Calculated properties

Ba$_{3}$In$_{2}$O$_{5}$Cl$_{2}$ [I4/mmm, #139], n-type carriers by r2SCAN + spin-orbit coupling -> (PF/τ)_max (300 K) 2.8 ×10¹⁰ W/(m K² s), (PF/τ)_max (600 K) 7.6 ×10¹⁰ W/(m K² s), (PF/τ)_max (900 K) 12 ×10¹⁰ W/(m K² s)
AlMo4S8 [R3m] by r2SCAN meta-GGA -> convex hull distance ΔE$_{hull}$ 0.0 meV atom⁻¹, cohesive energy 4.83 eV atom⁻¹, calculated density 4.73 g/cm^3
YP$_{5}$O$_{14}$ [C2/c, #15], at 300 K by r2SCAN meta-GGA -> lattice thermal conductivity (κ$_{l}$) along [100] 1.6 W/mK, b-direction phonon thermal conductivity k$_{ph}$ 1.6 W/mK, c-axis lattice thermal conductivity 1.7 W/mK
HgCdS2 [P3m1] by r2SCAN+rVV10 -> centroid of the Hg-projected phonon DOS 56 1/cm, centroid of the Cd-projected phonon DOS 98 1/cm, centroid of the S-projected phonon DOS 245 1/cm
BeCN$_{2}$ [I-4m2, #119] by r2SCAN meta-GGA (remark: signs depend on the cell's orientation) -> purely electronic Pockels coefficient r13 0.50 pm/V, purely electronic Pockels coefficient r51 0.26 pm/V
Y2Ru2O7 [Fd-3m], at 300 K by r2SCAN meta-GGA -> median mean free path of heat-carrying phonons 110 nm, median group speed of heat-conducting phonon modes 3.7 km s⁻¹, median phonon scattering time for heat-carrying modes 24 ps
MgCd$_{4}$Te$_{5}$ [I-4m2, #119] by r2SCAN + spin-orbit coupling -> intrinsic Seebeck coefficient at 900 K with DOS scattering -703 μV/K
Ba$_{2}$SrSb$_{2}$ [P-3m1, #164], at 300 K by r2SCAN+rVV10 -> κ$_{L}$ along a in a single 100 nm grain 0.80 W/mK, intragrain lattice thermal conductivity along b for a grain size of 100 nm 0.80 W/mK, κ$_{L}$ ∥ c (within one 100 nm grain) 0.85 W/mK